Computed values

| Compound | Symmetry | Case | Functional | Result |
|---|---|---|---|---|
| YLu2Au3 | P4/mmm | - | DFT-PBEsol | cell volume per atom 22 Å^3/atom |
| Cs2KRhCl6 | Fm-3m | - | PET-OMat-S (machine-learned potential) | bulk modulus K 19 GPa |
| CSi$_{5}$ | R32, No. 155 | (0001)-plane biaxial strain: +0.5% | PBEsol0 | theoretical direct gap E$_{g}$,dir 2.328 eV |
| Mg$_{4}$Ca$_{4}$Si$_{3}$Ge | I4mm, No. 107 | +1.5% biaxial strain parallel to (001), zero out-of-plane strain | r²SCAN0 | theoretical direct gap E$_{g}$,dir 1.254 eV |